Simulation summary

Formula	Case	Functional	Remark	Segregation energy E_seg relative to the centre of the film (negative if favourable) [eV per La]
substrate-free HfO₂ film 6 cation layers thick, cut parallel to the (1̄11) plane of the monoclinic P21/c crystal	bare 2×1 supercell of 87 Å² with 2 La substituting for Hf and 1 O vacancy, dopants in cation layer 2 from the surface	PBEsol on r2SCAN+rVV10 geometries	the same calculation in r2SCAN+rVV10 missed its lab check	-0.175
a free-standing (101) film of 6 cation layers cut from tetragonal (P42/nmc) Hf0.5Zr0.5O2	indexed on a 3.6 × 3.6 × 5.2 Å cell, Hf and Zr in alternate planes, 1×2 cell, bare, doped with 2 La for Hf and 1 O vacancy per 90 Å² cell, dopants in the second cation layer at the face with the lower vacuum level before doping	one-shot HSE06 on r2SCAN+rVV10 orbitals and geometries	the same calculation in r2SCAN+rVV10 missed its lab check; the doped film is only metastable with the dopants in the middle	-0.546